According to r²SCAN, Ta2Co3Ru3 (Pmmm) has a Co–Ru nearest-neighbor distance of 2.62 angstrom, a Ta–Co nearest-neighbor distance of 2.65 angstrom and a Ta–Ru nearest-neighbor distance of 2.65 angstrom.
According to r2SCAN+rVV10, CsCu2IBrCl (P21/m) has a Cu–Cl nearest-neighbor distance of 2.32 angstrom, a Cu–Br nearest-neighbor distance of 2.50 angstrom, a Cu–I nearest-neighbor distance of 2.64 angstrom and a Cs–Cl nearest-neighbor distance of 3.55 angstrom.
According to r²SCAN, Fe$_{25}$Si$_9$ (P$\bar{3}$, No. 147) has a Fe–Si nearest-neighbor distance of 2.30 angstrom and a NN Fe–Fe separation of 2.42 angstrom.
At the r²SCAN level, Sc$_3$CSeF (P2$_1$/m, No. 11) shows a Sc–F nearest-neighbor distance of 2.13 angstrom, a Sc–C nearest-neighbor distance of 2.23 angstrom and a Sc–Se nearest-neighbor distance of 2.75 angstrom.
According to r²SCAN, LiCmO$_2$ (P2$_1$/c, No. 14) has a Li–O nearest-neighbor distance of 1.89 angstrom and a d$_{NN}$(Cm–O) of 2.34 angstrom.
At the r²SCAN level, Tl$_2$Cr$_2$SnS$_6$ (P$\bar{3}$1m, No. 162) shows a Cr–S nearest-neighbor distance of 2.44 angstrom, a Sn–S nearest-neighbor distance of 2.56 angstrom and a Tl–S nearest-neighbor distance of 3.22 angstrom.
According to r²SCAN, Mg$_3$PdAu (Cmcm, No. 63) has a Mg–Pd nearest-neighbor distance of 2.72 angstrom and a Mg–Au nearest-neighbor distance of 2.75 angstrom.
At the r2SCAN+rVV10 level, Cs3LiPa3Se8 (R-3m) shows a Pa–Se nearest-neighbor distance of 2.85 angstrom, a Li–Se nearest-neighbor distance of 2.94 angstrom and a Cs–Se nearest-neighbor distance of 3.55 angstrom.
At the r²SCAN level, Ca$_4$AgAl$_3$ (Pmm2, No. 25) shows an Ag–Al nearest-neighbor distance of 2.66 angstrom, a NN Al–Al separation of 2.72 angstrom, a Ca–Ag nearest-neighbor distance of 3.18 angstrom and a Ca–Al nearest-neighbor distance of 3.21 angstrom.
At the r²SCAN level, Pt2CuZn3 (P-3m1) shows a Cu–Zn nearest-neighbor distance of 2.58 angstrom and a Pt–Zn nearest-neighbor distance of 2.58 angstrom.
At the r²SCAN level, VMnPd$_3$ (C2/c, No. 15) shows a V–Pd nearest-neighbor distance of 2.68 angstrom and a Mn–Pd nearest-neighbor distance of 2.69 angstrom.
At the r²SCAN level, ScRhP (P2$_1$/m, No. 11) shows a Rh–P nearest-neighbor distance of 2.38 angstrom and a Sc–P nearest-neighbor distance of 2.68 angstrom.
At the r2SCAN+rVV10 level, Sr3Bi5 (Fdd2) shows a NN Bi–Bi separation of 3.18 angstrom and a Sr–Bi nearest-neighbor distance of 3.45 angstrom.
According to r²SCAN, La$_6$TaO$_{12}$ (R$\bar{3}$, No. 148) has a Ta–O nearest-neighbor distance of 2.02 angstrom and a La–O nearest-neighbor distance of 2.34 angstrom.
At the r2SCAN+U level, In3UBr2Cl6 (C2/m) shows an In–Br nearest-neighbor distance of 2.59 angstrom, an In–Cl nearest-neighbor distance of 2.65 angstrom and a U–Cl nearest-neighbor distance of 2.72 angstrom.
According to r2SCAN+rVV10, CdRbCsBr4 (P21/m) has a Cd–Br nearest-neighbor distance of 2.56 angstrom, a Rb–Br nearest-neighbor distance of 3.46 angstrom and a Cs–Br nearest-neighbor distance of 3.55 angstrom.